Calculated properties

Within ωB97M-V//r²SCAN+rVV10, the reaction N-H* + Hf(OtBu)4 → N-Hf(OtBu)3* + tBuOH (Hf(OtBu)4 = tetrakis(tert-butoxo)hafnium) at a full inhibitor layer of butanal (bound by butanal → C4H8O*; 0.9 per nm²) on amorphous Si3N4, surface groups: 4.3 NH2/nm² + 4.3 NH/nm² (1.16 nm² surface unit cell) (remark: not checked against measurements; its edge-sharing tetrahedra may be unusually reactive; one patch of a glass that a learned potential made; the separated products may be too high; the slab has a lower form) is found to have an overall energy change of reaction from isolated reactants to isolated products of -0.80 eV.

Within RPBE//rev-vdW-DF2, the reaction NH3* + F* → NH2* + HF* on Si-terminated MnP-type RhSi(011) (axes b < a < c) (remark: not checked against measurements) is found to have a ΔE_rxn (species adsorbed separately) of 1.45 eV.

The reaction O-H* + O-AlCl2* → (O)2AlCl* + HCl (later ligand exchange; following O-H* + AlCl3 → O-AlCl2* + HCl; the grafted Al is bonded to one O and one OH of the surface) on amorphous SiO2 with an areal OH density of 4.1 groups/nm² (surface cell area 1.45 nm²) was studied in rev-vdW-DF2//r²SCAN+rVV10 (remark: not checked against measurements; one patch of a glass that a learned potential made; other bonds change too), where its reaction energy with products at infinite separation equals 1.70 eV, its reaction energy ΔE before by-product desorption, products adsorbed equals 0.91 eV and its product desorption energy equals 0.80 eV.

Within optB88-vdW//rev-vdW-DF2, the reaction CHNC(CH3)NC* → CH3C(N)NC* + CH* on Al/Co-terminated CoAl(110) (remark: not checked against measurements; the program warned about an electronic state) is found to have a ΔE_rxn (species adsorbed separately) of -0.59 eV.

the reaction SiH3OH* → SiH2OH* + H* on Mo(110) was studied in r²SCAN+rVV10//rev-vdW-DF2 (remark: not checked against measurements), where its ΔE_rxn (species adsorbed separately) equals -0.38 eV.

the reaction Ta(N(CH3)2)2(NH)* → Ta(N(CH3)2)2* + NH* on N-terminated ε-TaN(10-11) was studied in RPBE//rev-vdW-DF2 (remark: this method puts whole depositions too far uphill), where its ΔE_rxn (species adsorbed separately) equals 0.41 eV.

The reaction toluidine → C7H8N* + H* (by C-H scission; toluidine = p-toluidine) on bare Cu(111) (0.88 nm² cell) was studied in r²SCAN+rVV10 (remark: not checked against measurements), where its reaction energy to the adsorbed products, relative to the separated reactants equals -0.82 eV.

Within r²SCAN+rVV10//rev-vdW-DF2, the reaction Al(acac)* → Al* + acac* on Al/Rh-terminated RhAl(110) (acac: acetylacetonate) (remark: this method puts whole depositions too far uphill) is found to have a ΔE_rxn (species adsorbed separately) of 1.57 eV.

Within RPBE//rev-vdW-DF2, the reaction Ti(N(CH3)2)2Cl* + AlH3Cl* → TiH(N(CH3)2)2Cl* + AlH2Cl* on Al-terminated Al3Ti(110) (remark: this method puts whole depositions too far uphill) is found to have a ΔE_rxn (species adsorbed separately) of -0.33 eV.

the reaction Ni(CO)* → Ni* + CO* on Si-terminated NiSi2(111) was studied in optB88-vdW//rev-vdW-DF2 (remark: this method puts whole depositions too far uphill), where its ΔE_rxn (species adsorbed separately) equals 1.24 eV.

The etch step F2(g) → F (on 1 Hf and 1 O) + F (on 2 Hf) (F2 breaking its F-F bond) on clean (001) facet of m-HfO2 (surface unit cell of 1.06 nm²) was studied in r²SCAN+rVV10 (remark: not checked against measurements; the surface is metastable, as it has a lower form), where its reaction energy relative to the separated reactants equals -4.07 eV.

The etch step *WOF + *F → WOF2(g) (the W is an adatom, and takes F from the terrace) on W(110) with 0.9 F per nm² on its terrace (1.13 nm² cell) was studied in RPBE//r²SCAN+rVV10 (remark: not checked against measurements; a structure isn't fully relaxed; its electronic state is in doubt; the open-shell product is less sure), where its overall reaction energy to the desorbed products equals 3.82 eV, its E_des of the gaseous product equals 3.11 eV and its energy to desorb the gaseous product from its lowest-energy adsorbed form found equals 3.56 eV.

Within rev-vdW-DF2, the reaction Al(C2H5)* → Al* + C2H5* on Al-terminated γ-TiAl(110) (remark: this method puts whole depositions too far uphill) is found to have a ΔE_rxn (species adsorbed separately) of 1.05 eV.

Within r²SCAN+rVV10//rev-vdW-DF2, the reaction Co(tmeda)* → Co(CH3N(CH3)CH2CHN(CH3)CH3)* + H* on Si-terminated CoSi2(111) (tmeda: tetramethylethylenediamine) (remark: this method puts whole depositions too far uphill) is found to have a ΔE_rxn (species adsorbed separately) of -0.18 eV.

The reaction Cl* + H* → HCl(g) (recombinative desorption) at the two atoms of one dimer (Si-Cl and Si-H) on H-passivated Si(001)-2×1, except at the reaction site, with a single C atom in the closest non-bonded top-layer site of the same type (surface cell area 2.36 nm²) was studied in HSE06-D3(BJ)//r²SCAN+rVV10 (remark: not checked against measurements), where its reaction energy with products at infinite separation equals 2.98 eV, its reaction energy ΔE before by-product desorption, products adsorbed equals 2.68 eV and its product desorption energy equals 0.30 eV.

The reaction As-Se + H2O → As-OH + H-Se of one molecule with one As-Se bond in As2Se3 glass (minimum over the sampled bonds of this type) was studied in r²SCAN+rVV10 (remark: this method missed its lab check on reaction energies; a learned potential made the glass; includes a lasting rearrangement of the glass), where its ΔE_r with respect to the isolated gas molecule and the empty glass host (exothermic if < 0) equals 0.23 eV.

Within rev-vdW-DF2, chlorine abstraction from adsorbed Al(CH3CH(CH2)CH3)3Cl by the aluminum/scandium-terminated (111) face of Al3Sc to leave Al(CH3CH(CH2)CH3)3 and Cl on the surface (remark: this method puts whole depositions too far uphill) is found to have a ΔE_rxn (species adsorbed separately) of -0.42 eV.

The reaction Si-O + H2 → Si-H + H-O of one molecule with one Si-O bond in borophosphosilicate glass with three B and two P to 14 Si (modelled as Si28B6P4O75) (at one 1.6 Å bond picked for a low transition state, with the attacked Si bonded to 4 O, and the leaving O to 2 Si at an angle of 149° to the bond) was studied in r²SCAN+rVV10 (remark: this method missed its lab check on reaction energies; the glass is a bond-switching model), where its ΔE_r with respect to the isolated gas molecule and the empty glass host (exothermic if < 0) equals 0.93 eV.

The reaction Cl* + H* → HCl(g) (recombinative desorption) at the two atoms of one dimer (Ge-Cl and Ge-H) on H/Ge(001)-(2×1), H-covered everywhere but the reaction site (surface cell area 2.56 nm²) was studied in rev-vdW-DF2//r²SCAN+rVV10 (remark: not checked against measurements), where its reaction energy with products at infinite separation equals 1.72 eV.

cyclo[C(CH3)CH2CH2CH2CH]_ads → cyclo[C(CH3)CH2CH2CHCH]_ads + H_ads at the platinum (111) surface was studied in r²SCAN+rVV10//rev-vdW-DF2 (remark: not checked against measurements), where its ΔE_rxn (species adsorbed separately) equals -0.38 eV.

Within RPBE//rev-vdW-DF2, c-[C(CHC)CHCHCHCH]* → CHCHCHCHCCHC* on Rh(111) (remark: not checked against measurements) is found to have a ΔE_rxn (species adsorbed separately) of 0.34 eV.

Within rev-vdW-DF2, the surface reaction SiHI3* → SiI3* + H* on the Ni-terminated δ-Ni2Si(100) surface (axes b < a < c) (remark: not checked against measurements) is found to have a ΔE_rxn (species adsorbed separately) of -0.66 eV.

Within RPBE//rev-vdW-DF2, protonation of adsorbed acac by N2H4* to form Hacac* and NH2NH* on Ru(10-15) (Hacac: acetylacetone (enol), acac: acetylacetonate) (remark: not checked against measurements) is found to have a ΔE_rxn (species adsorbed separately) of 0.25 eV.

The reaction O-H* + HfI4 → O-HfI3* + HI on a-Ta2O5 slab with 4.7 surface OH per nm² (1.27 nm² surface unit cell) was studied in r²SCAN+rVV10 (remark: not checked against measurements; one patch of a glass that a learned potential made; the slab has a lower form), where its reaction energy to the adsorbed products, relative to the separated reactants equals -2.30 eV, its overall energy change of reaction from isolated reactants to isolated products equals -1.75 eV and its by-product desorption energy equals 0.55 eV.